We ran r²SCAN+U+rVV10 on triclinic Co<sub>2</sub>KCsBr<sub>8</sub> (P-1) and found that its Weiss constant θ is -41 K.
When tetragonal Pd<sub>9</sub>TaSc<sub>2</sub> (P4/mmm) is calculated with DFT-r2SCAN, the reflectivity (450 nm) is 61 %, the reflectivity (550 nm) is 61 %, the reflectivity (633 nm) is 61 % and the reflectivity (650 nm) is 60 %.
We ran DFT-r2SCAN on CuTb2LiO2Se2 (P-4m2) and found that its hole effective mass in the ab plane is 0.73 m0 and its hole effective mass along [001] is 4.1 m0.
We ran DFT-r2SCAN on monoclinic PtRh<sub>2</sub>W<sub>2</sub> (C2/c) and found that its theoretical E<sub>g</sub> is 0.00 eV.
We ran DFT-r2SCAN on monoclinic SnZn<sub>2</sub>Sr<sub>2</sub> (C2/m) and found that its density of states at the Fermi energy including spin-orbit interaction is 0.32 per eV per atom.
We ran DFT-r2SCAN on ScRhGe (Ima2) and found that its cell volume per atom is 16.4 Å³/atom.
We ran DFT-r2SCAN on tetragonal Rh<sub>5</sub>HfMg<sub>2</sub>B<sub>2</sub> (P4/mbm) and found that its heat of formation is -0.67 eV atom⁻¹.
When monoclinic La<sub>4</sub>AsPS<sub>2</sub> (P2/m) is calculated with r²SCAN+rVV10, the perceptual lightness L* is 55, the colour parameter a* is -10, the colour coordinate b* is -9 and the metric chroma C*<sub>ab</sub> is 13.
When BiInSn2Se5 (Cmc21) is calculated with r²SCAN+rVV10 shifted to the HSE06 gap, the static refractive index n(0) is 3.63, the electronic part of the relative permittivity (ε<sub>el</sub>) is 13.2, the index of refraction n for 589 nm light is 5.15, the birefringence in the long-wavelength limit is 0.356, the birefringence (λ = 589 nm) is 1.213 and the lowest photon energy with direct absorption coefficient α<sub>dir</sub> ≥ 1 μm⁻¹ is 1.53 eV.
We ran DFT-r2SCAN on Pt5GaP (P4/mmm) and found that its reflectivity (450 nm) is 62 %, its reflectivity (550 nm) is 61 %, its reflectivity (633 nm) is 61 % and its reflectivity (650 nm) is 61 %.
When monoclinic Cr<sub>2</sub>Sc<sub>2</sub>Ge<sub>2</sub>C (C2/m) is calculated with DFT-r2SCAN, the nearest-neighbour Cr–C distance is 1.89 Å, the nearest-neighbour Sc–C distance is 2.44 Å and the nearest-neighbour Cr–Ge distance is 2.45 Å.
When triclinic BaP<sub>8</sub> (P-1) is calculated with r²SCAN shifted to the HSE06 gap, the static refractive index n(0) is 3.13, the electronic part of the relative permittivity (ε<sub>el</sub>) is 9.79, the index of refraction n for 589 nm light is 3.78, the birefringence in the long-wavelength limit is 0.233, the birefringence (λ = 589 nm) is 0.449 and the lowest photon energy with direct absorption coefficient α<sub>dir</sub> ≥ 1 μm⁻¹ is 1.85 eV.
We ran DFT-r2SCAN on NH6AsO4 (I-42d) and found that its principal EFG component V<sub>zz</sub> at the N site is -0.14 ×10²¹ V/m², its N quadrupolar asymmetry parameter η<sub>Q</sub> is 0.00, its magnitude of the N quadrupole coupling constant is 0.069 MHz, its position of the highest-frequency peak in the nitrogen NQR spectrum is 0.052 MHz, its principal EFG component V<sub>zz</sub> at the As site is 1.76 ×10²¹ V/m² and its As quadrupolar asymmetry parameter η<sub>Q</sub> is 0.00.
We ran DFT-r2SCAN on tetragonal Rh<sub>2</sub>Y<sub>5</sub>Sb (I4/mcm) and found that its heat of formation is -0.84 eV atom⁻¹.
We ran DFT-r2SCAN on trigonal LiAcS<sub>2</sub>O<sub>8</sub> (P-3m1) and found that its r2SCAN-calculated gap in the absence of spin-orbit effects is 6.29 eV.
We ran r²SCAN+rVV10 shifted to the HSE06 gap on monoclinic CH<sub>6</sub>N<sub>6</sub>O (P2<sub>1</sub>/c) and found that its static refractive index n(0) is 1.70, its electronic part of the relative permittivity (ε<sub>el</sub>) is 2.88, its index of refraction n for 589 nm light is 1.72, its birefringence in the long-wavelength limit is 0.275, its birefringence (λ = 589 nm) is 0.297 and its Abbe number V<sub>d</sub> is 41.
We ran r²SCAN+rVV10 on orthorhombic TiCs<sub>2</sub>Te<sub>3</sub> (Cmcm) and found that its magnitude of the Ti quadrupole coupling constant is 8.00 MHz and its position of the highest-frequency peak in the titanium NQR spectrum is 1.65 MHz.
We ran DFT-r2SCAN on monoclinic ZrSe<sub>3</sub>O<sub>9</sub> (Cc) and found that its elastic constant C<sub>46</sub> is 8.5 GPa.
When trigonal CeHIBr (P-3m1) is calculated with r²SCAN+rVV10, the heat of formation is -1.58 eV atom⁻¹.
We ran DFT-r2SCAN on orthorhombic Pt<sub>3</sub>PdV<sub>12</sub> (Pmmm) and found that its mean atoms-in-molecules (AIM) charge on V is 0.73 e, its mean atoms-in-molecules (AIM) charge on Pd is -1.84 e and its mean atoms-in-molecules (AIM) charge on Pt is -2.31 e.
When Tl2InAlTe4 (C2) is calculated with r²SCAN+rVV10, the magnitude of the Al quadrupole coupling constant is 4.67 MHz and the position of the highest-frequency peak in the aluminum NQR spectrum is 1.34 MHz.
We ran DFT-r2SCAN on monoclinic RhSc<sub>5</sub> (C2/m) and found that its K<sub>0</sub> is 68 GPa.
We ran r²SCAN+rVV10 on monoclinic Sr<sub>4</sub>Te<sub>3</sub>I<sub>2</sub> (C2/m) and found that its theoretical min. direct gap is 2.73 eV and its theoretical E<sub>g</sub>^SOC is 2.31 eV.
We ran DFT-r2SCAN on tetragonal ordered Zr<sub>3</sub>In<sub>0.5</sub>Al<sub>0.5</sub> (P4/mmm) and found that its interband imaginary permittivity ε″ at 0.5 eV is 70, its interband imaginary permittivity ε″ at 0.75 eV is 64, its interband imaginary permittivity ε″ at 1 eV is 51, its interband imaginary permittivity ε″ at 1.25 eV is 37, its interband imaginary permittivity ε″ at 1.5 eV is 30 and its interband imaginary permittivity ε″ at 2 eV is 22.